monoclinic Al₂Ca₆O (C2/m, #12) was studied in DFT-r2SCAN, where its worst-axis ρ0λ equals 303 ×10⁻¹⁶ Ω m².
tetragonal ZnHfCa (P4/nmm, #129) was studied in DFT-r2SCAN, where its worst-axis ρ0λ equals 137 ×10⁻¹⁶ Ω m².
monoclinic SnRhCa₄ (C2/c, #15) was studied in DFT-r2SCAN, where its worst-axis ρ0λ equals 76.4 ×10⁻¹⁶ Ω m².
Within DFT-r2SCAN, monoclinic AgTeSeO₆ (C2/c, #15) is found to have a worst-axis ρ0λ of 393 ×10⁻¹⁶ Ω m².
Within DFT-r2SCAN, tetragonal InZnSr₄ (P4/mmm, #123) is found to have a worst-axis ρ0λ of 66.3 ×10⁻¹⁶ Ω m².
Within DFT-r2SCAN, BiU2O2 (I4/mmm) is found to have a worst-axis ρ0λ of 69.1 ×10⁻¹⁶ Ω m² and a transport spin polarisation of 100 %.
Within DFT-r2SCAN, tetragonal In₄Sr₉ (I4/m, #87) is found to have a worst-axis ρ0λ of 111 ×10⁻¹⁶ Ω m².
ScHfZn2 (P4/mmm) was studied in DFT-r2SCAN, where its worst-axis ρ0λ equals 18.3 ×10⁻¹⁶ Ω m².
Sc4MnZn (P-1) was studied in DFT-r2SCAN, where its worst-axis ρ0λ equals 50.2 ×10⁻¹⁶ Ω m².
rhombohedral RuLa₂Ca (R3m, #160) was studied in DFT-r2SCAN, where its worst-axis ρ0λ equals 37.0 ×10⁻¹⁶ Ω m² and its transport spin polarisation equals 11 %.
Ba3Sr2Pt2 (C2/m) was studied in DFT-r2SCAN, where its worst-axis ρ0λ equals 69.5 ×10⁻¹⁶ Ω m² and its transport spin polarisation equals 16 %.
monoclinic PdBa₈P₂ (C2/m, #12) was studied in DFT-r2SCAN, where its worst-axis ρ0λ equals 253 ×10⁻¹⁶ Ω m².